Simulation summary

* Y2NF2 (space group P-3m1): r2SCAN+D4, for the best-conducting or the mean polarisation photon energy at which the interband ε_2 reaches 1 for the best-conducting or the mean polarization 2.66 eV, E_pl of the lowest plasmon mode (best-conducting or average polarization) 2.38 eV
* AgPd2Al5O10H2 (space group R-3m): r2SCAN, for the best-conducting or the mean polarisation photon energy at which the interband ε_2 reaches 1 for the best-conducting or the mean polarization 0.63 eV
* Nb4N5 (space group I4/m): r2SCAN, for the best-conducting or the mean polarisation photon energy at which the interband ε_2 reaches 1 for the best-conducting or the mean polarization 0.62 eV
* Tb2PS (space group R-3m): r2SCAN, for the best-conducting or the mean polarisation photon energy at which the interband ε_2 reaches 1 for the best-conducting or the mean polarization 0.56 eV, E_pl of the lowest plasmon mode (best-conducting or average polarization) 1.85 eV
* Al6N5 (space group P3m1): r2SCAN, for the best-conducting or the mean polarisation photon energy at which the interband ε_2 reaches 1 for the best-conducting or the mean polarization 0.92 eV, E_pl of the lowest plasmon mode (best-conducting or average polarization) 2.46 eV
* Sr3NdGe4O12 (space group Im-3m): r2SCAN+rVV10, for the best-conducting or the mean polarisation photon energy at which the interband ε_2 reaches 1 for the best-conducting or the mean polarization 6.09 eV, E_pl of the lowest plasmon mode (best-conducting or average polarization) 1.69 eV
* KB4N4 (space group P-6m2): r2SCAN+rVV10, for the best-conducting or the mean polarisation photon energy at which the interband ε_2 reaches 1 for the best-conducting or the mean polarization 5.26 eV, E_pl of the lowest plasmon mode (best-conducting or average polarization) 1.79 eV
* AlReO4 (space group Cmmm): r2SCAN, for the best-conducting or the mean polarisation photon energy at which the interband ε_2 reaches 1 for the best-conducting or the mean polarization 0.35 eV
* SrTaN2 (space group R-3m): r2SCAN, for the best-conducting or the mean polarisation photon energy at which the interband ε_2 reaches 1 for the best-conducting or the mean polarization 0.73 eV
* BaLaAg2O4 (space group P4/mmm): r2SCAN, for the best-conducting or the mean polarisation photon energy at which the interband ε_2 reaches 1 for the best-conducting or the mean polarization 2.38 eV, E_pl of the lowest plasmon mode (best-conducting or average polarization) 1.85 eV
* HfAl3C3 (space group P6_3/mmc): r2SCAN, for the best-conducting or the mean polarisation photon energy at which the interband ε_2 reaches 1 for the best-conducting or the mean polarization 2.23 eV, E_pl of the lowest plasmon mode (best-conducting or average polarization) 1.80 eV
* Sr3LaGe4O12 (space group Im-3m): r2SCAN+rVV10, for the best-conducting or the mean polarisation photon energy at which the interband ε_2 reaches 1 for the best-conducting or the mean polarization 5.26 eV, E_pl of the lowest plasmon mode (best-conducting or average polarization) 1.69 eV
* Au2Al7N7 (space group P3m1): r2SCAN, for the best-conducting or the mean polarisation photon energy at which the interband ε_2 reaches 1 for the best-conducting or the mean polarization 0.48 eV